Calculated properties

According to r2SCAN with HSE06's shift, a-GeSbTeS (atomic ratio Ge:Sb:Te:S = 34:9:36:21) (remark: a learned potential made the glass; this method failed a lab check: Tauc gap, between like materials) has a calculated Tauc gap of 0.757 eV.
At the r2SCAN with HSE06's shift level, a-Ge–Nb–Ti–Bi–O (20.8 at.% Ge, 6.8 at.% Nb, 2.9 at.% Ti, 2 at.% Bi and 67.5 at.% O) (remark: a learned potential made the glass) shows a calculated Tauc gap of 4.71 eV and a refractive index at 633 nm of 1.833.
At the r2SCAN with HSE06's shift level, a-Si–Mg–O (24 at.% Si, 14.1 at.% Mg and 62 at.% O) (remark: a learned potential made the glass) shows a calculated Tauc gap of 6.15 eV and a refractive index at 633 nm of 1.555.
At the r2SCAN with HSE06's shift level, a-GeSeS (atomic ratio Ge:Se:S = 37:42:21) (remark: a learned potential made the glass; this method failed a lab check: Tauc gap, between like materials) shows a calculated Tauc gap of 1.54 eV.
At the r2SCAN with HSE06's shift level, a-SiSe (atomic ratio Si:Se = 36:64) (remark: a learned potential made the glass; this method failed a lab check: Tauc gap, between like materials) shows a calculated Tauc gap of 2.70 eV.
At the r2SCAN with HSE06's shift level, a-La–Ti–Al–Hf–O (22.1 at.% La, 10.5 at.% Ti, 3 at.% Al, 1.9 at.% Hf and 62.5 at.% O) (remark: a learned potential made the glass) shows a calculated Tauc gap of 4.59 eV and a refractive index at 633 nm of 2.103.
According to r2SCAN with HSE06's shift, a-Si–Zr–O–N (36.4 at.% Si, 4.5 at.% Zr, 13.6 at.% O and 45.5 at.% N) (remark: a learned potential made the glass) has a calculated Tauc gap of 3.67 eV and a refractive index at 633 nm of 2.032.
At the r2SCAN with HSE06's shift level, a-AsTeSe (atomic ratio As:Te:Se = 32:29:39) (remark: a learned potential made the glass; this method failed a lab check: Tauc gap, between like materials) shows a calculated Tauc gap of 1.01 eV.